Computed values

Calculations on Cu adatom (single) on Cu(100), top layer Cu_3Ti in composition with r2SCAN+rVV10 (remark: this method missed its lab check on metal adatoms; the added element's arrangement is assumed) yield an energy of adsorption from the free atom (negative for stable adsorption) of -3.607 eV.